Simulation summary

Q: What does ωB97M-V//ωB97X-D3(BJ) give for the gas-phase ligand exchange TiH2I2 + AlH3 → TiH3I + AlH2I (remark: not checked against measurements)?
A: The enthalpy of reaction at 298 K is 36.7 kJ mol⁻¹, the ΔG of reaction at 100 °C and 1 bar is 32.2 kJ mol⁻¹, the ΔG of reaction at 200 °C and 1 bar is 30.5 kJ mol⁻¹, the ΔG of reaction at 300 °C and 1 bar is 28.6 kJ mol⁻¹ and the ΔG of reaction at 400 °C and 1 bar is 26.8 kJ mol⁻¹.

Q: What does r2SCAN-D4//ωB97X-D3(BJ) give for the gas-phase conversion of InCl3 to In(PH2)Cl2 via protonolysis by PH3 with release of HCl?
A: The enthalpy of reaction at 298 K is 34.8 kJ mol⁻¹.

Q: What does PW6B95-D3(BJ)//ωB97X-D3(BJ) give for the gas-phase ligand-exchange reaction TaH2Cl3 + AlH3 → TaH3Cl2 + AlH2Cl (remark: not checked against measurements)?
A: The enthalpy of reaction at 298 K is -8.5 kJ mol⁻¹.

Task: estimate the PW6B95-D3(BJ)//ωB97X-D3(BJ) result for the gas-phase protolysis Ru(NH2)Cl3 + NH3 → Ru(NH2)2Cl2 + HCl (remark: the same calculation in ωB97M-V missed its lab check on transition metals' reaction enthalpies).
Answer: enthalpy of reaction at 298 K 12.8 kJ mol⁻¹

Task: estimate the ωB97M-V//ωB97X-D3(BJ) result for the gas-phase oxidative addition Cu(hfac) + HCl → CuH(hfac)Cl (hfac: hexafluoroacetylacetonate) (remark: this method missed its lab check on transition metals' reaction enthalpies; a species has a lower, rearranged form; a species is a high-lying triplet, not what would really form).
Answer: enthalpy of reaction at 298 K 172.5 kJ mol⁻¹, ΔG of reaction at 100 °C and 1 bar 216.7 kJ mol⁻¹, ΔG of reaction at 200 °C and 1 bar 228.9 kJ mol⁻¹, ΔG of reaction at 300 °C and 1 bar 240.9 kJ mol⁻¹ and ΔG of reaction at 400 °C and 1 bar 252.7 kJ mol⁻¹

Task: estimate the PW6B95-D3(BJ)//ωB97X-D3(BJ) result for the vapor-phase conversion of CrO2Cl2 and SiCl3 into CrO2Cl and SiCl4 by an abstraction mechanism (remark: the same calculation in ωB97M-V missed its lab check on transition metals' reaction enthalpies).
Answer: enthalpy of reaction at 298 K -176.5 kJ mol⁻¹

Q: What does ωB97M-V//PBE0-D3(BJ) give for the gas-phase reaction Sc(MeCp)3 + NH3 → Sc(MeCp)2(NH2) + MeCpH (remark: not checked against measurements)?
A: The reaction enthalpy at 298 K is 13.0 kJ mol⁻¹ and the Gibbs free energy of reaction at 298 K and 1 bar is -3 kJ mol⁻¹.

Task: estimate the ωB97M-V//ωB97X-D3(BJ) result for the gas-phase ligand-exchange reaction Ta(CH3)2Cl3 + Al(CH3)3 → Ta(CH3)3Cl2 + Al(CH3)2Cl (remark: not checked against measurements).
Answer: enthalpy of reaction at 298 K -20.6 kJ mol⁻¹, ΔG of reaction at 100 °C and 1 bar -21.4 kJ mol⁻¹, ΔG of reaction at 200 °C and 1 bar -21.5 kJ mol⁻¹, ΔG of reaction at 300 °C and 1 bar -21.6 kJ mol⁻¹ and ΔG of reaction at 400 °C and 1 bar -21.6 kJ mol⁻¹

Task: estimate the ωB97M-V//ωB97X-D3(BJ) result for the formation of PtH(CH3)(PF3)3 from Pt(PF3)3 and CH4 by gas-phase oxidative addition (remark: this method missed its lab check on transition metals' reaction enthalpies; the path may end in a higher isomer of the product).
Answer: enthalpy of reaction at 298 K 70.2 kJ mol⁻¹, ΔG of reaction at 100 °C and 1 bar 123.3 kJ mol⁻¹, ΔG of reaction at 200 °C and 1 bar 137.4 kJ mol⁻¹, ΔG of reaction at 300 °C and 1 bar 151.3 kJ mol⁻¹ and ΔG of reaction at 400 °C and 1 bar 164.8 kJ mol⁻¹

Q: What does r2SCAN-D4//ωB97X-D3(BJ) give for the gas-phase ligand-exchange reaction MoI4 + Zn(C2H5)2 → Mo(C2H5)I3 + Zn(C2H5)I (remark: not checked against measurements)?
A: The enthalpy of reaction at 298 K is -57.4 kJ mol⁻¹.

Q: What does PBE0-D3(BJ)//ωB97X-D3(BJ) give for the gas-phase protolysis Pt(CH3)CpCl2 + HCl → PtCpCl3 + CH4 (remark: the same calculation in ωB97M-V missed its lab check on transition metals' reaction enthalpies)?
A: The enthalpy of reaction at 298 K is -16.3 kJ mol⁻¹.

Task: estimate the r2SCAN-D4//ωB97X-D3(BJ) result for the vapor-phase silylation Cu(acac)2 + SiH2Cl2 → Cu(SiHCl2)(acac) + Hacac (Hacac: acetylacetone (enol), acac: acetylacetonate) (remark: not checked against measurements).
Answer: enthalpy of reaction at 298 K 105.2 kJ mol⁻¹

Q: What does CCSD(T)//ωB97X-D3(BJ) give for the gas-phase protolysis NbCl5 + PH3 → Nb(PH2)Cl4 + HCl (remark: the same calculation in ωB97M-V missed its lab check on transition metals' reaction enthalpies)?
A: The enthalpy of reaction at 298 K is 59.8 kJ mol⁻¹.

Q: What does r2SCAN-D4//ωB97X-D3(BJ) give for the gas-phase protolysis Rh(MeCp)(chd) + HI → Rh(chd)I + MeCpH (MeCpH: 1-methylcyclopentadiene, chd: 1,3-cyclohexadiene) (remark: the same calculation in ωB97M-V missed its lab check on transition metals' reaction enthalpies)?
A: The enthalpy of reaction at 298 K is 55.6 kJ mol⁻¹.

Task: estimate the CCSD(T)//ωB97X-D3(BJ) result for the gas-phase protolysis TiBr3F + HF → TiBr2F2 + HBr (remark: the same calculation in ωB97M-V missed its lab check on transition metals' reaction enthalpies).
Answer: enthalpy of reaction at 298 K -13.3 kJ mol⁻¹

Task: estimate the CCSD(T)//ωB97X-D3(BJ) result for the gas-phase ligand exchange PtH2(CH3)Cp + BH3 → PtH3Cp + BH2CH3 (remark: not checked against measurements).
Answer: enthalpy of reaction at 298 K -76.9 kJ mol⁻¹